{"formula": "In5AlP5Sb", "sg": "P3m1", "case": "neutral Al vacancy, 48-atom cell, from the pure elements", "xc": "r²SCAN", "formation energy [eV]": 4.05}
{"formula": "Hf2V3Pt", "sg": "R-3m", "case": "neutral Pt-on-V antisite, 24-atom cell, from the pure elements", "xc": "rev-vdW-DF2", "remark": "doubtful: it includes the strain energy of another functional's geometry", "formation energy [eV]": -1.37}
{"formula": "Ag6Cu5Al", "sg": "Amm2", "case": "neutral Vac_Ag center (next to 8 Ag, 2 Al and 2 Cu), relative to the pure elements, supercell of 36 atoms", "xc": "PET-MAD-S 1.6 (machine-learned potential)", "formation energy [eV]": 0.57}
{"formula": "In2Ga2Al3P7", "sg": "P1", "case": "neutral In-on-Ga antisite (site 2 of 2), 28-atom cell, from the pure elements", "xc": "TM", "remark": "doubtful: it includes the strain energy of another functional's geometry", "formation energy [eV]": 0.36}
{"formula": "ScHf2TaC4", "sg": "P2/m", "case": "neutral Sc_Ta center, relative to the pure elements, supercell of 32 atoms", "xc": "LDA", "remark": "doubtful: it includes the strain energy of another functional's geometry", "formation energy [eV]": 1.14}
{"formula": "Co3Pt13", "sg": "Amm2", "case": "neutral Pt_Co center (next to 2 Co and 10 Pt), 32-atom supercell, Co-rich conditions", "xc": "r²SCAN", "formation energy [eV]": 0.32}
{"formula": "dititanium carbide", "sg": "P-3m1", "case": "neutral Ti_i center, 27-atom supercell, Ti-rich conditions", "xc": "HSE06", "remark": "doubtful: it includes the strain energy of another functional's geometry", "formation energy [eV]": 4.22}
{"formula": "ScSb", "sg": "P63/mmc", "case": "neutral Sc-on-Sb antisite (site 2 of 2), 32-atom cell, Sb-rich", "xc": "PBEsol", "formation energy [eV]": 5.95}
{"formula": "Mg3Cd3S4Te2", "sg": "Pm", "case": "neutral Cd_Mg center (site 1 of 3), relative to the pure elements, supercell of 48 atoms", "xc": "vdW-DF-cx", "remark": "doubtful: it includes the strain energy of another functional's geometry", "formation energy [eV]": 1.47}
{"formula": "LuScTa2O8", "sg": "C2", "case": "neutral Lu interstitial, 24-atom cell, from the pure elements", "xc": "r²SCAN", "formation energy [eV]": 3.54}
{"formula": "ScZr3Zn8", "sg": "P3m1", "case": "neutral Zr vacancy (next to 1 Sc, 12 Zn and 3 Zr), 36-atom cell, from the pure elements", "xc": "SG4", "remark": "doubtful: it includes the strain energy of another functional's geometry", "formation energy [eV]": 2.02}
{"formula": "CsLaCdTe3", "sg": "Cmcm", "case": "neutral Vac_Cd center, relative to the pure elements, supercell of 36 atoms", "xc": "optB88-vdW", "remark": "doubtful: it includes the strain energy of another functional's geometry", "formation energy [eV]": 2.36}
{"formula": "Bi3NbO7", "sg": "C2221", "case": "neutral O vacancy (site 3 of 5), 44-atom cell, from the pure elements", "xc": "r2SCAN+D3(BJ)", "formation energy [eV]": 3.51}
{"formula": "CaLa2O4", "sg": "Fd-3m", "case": "neutral Vac_La center, relative to the pure elements, supercell of 28 atoms", "xc": "MACE-MPA-0 (machine-learned potential)", "formation energy [eV]": 8.94}
{"formula": "ScIn7N8", "sg": "C2/m", "case": "neutral Sc_In center (site 3 of 4), relative to the pure elements, supercell of 32 atoms", "xc": "PBEsol", "formation energy [eV]": -4.09}
{"formula": "Ti4NbAl11", "sg": "P4mm", "case": "neutral Vac_Ti center (site 4 of 4), relative to the pure elements, supercell of 64 atoms", "xc": "PBEsol", "formation energy [eV]": 2.03}